DFT results

We ran HSE06 on Al on Hf's site next to N on O's site in HfO2 in Pca21 (in its lowest form at each charge) (remark: the supercell may bias an open shell's anisotropy; not checked against measurements) and found that its transition level above the valence band top at a hydrostatic volume change of -1.5% (+3/+1) is 2.034 eV, its transition level above the valence band top at a hydrostatic volume change of +1.5% (+3/+1) is 2.057 eV, its transition level above the valence band top at -2% biaxial strain in the (001) plane (+3/+1) is 1.960 eV, its transition level above the valence band top at +2% biaxial strain in the (001) plane (+3/+1) is 2.115 eV, its transition level above the valence band top at -1% strain under uniaxial stress along [100] (+3/+1) is 2.011 eV and its transition level above the valence band top at +1% strain under uniaxial stress along [100] (+3/+1) is 2.072 eV.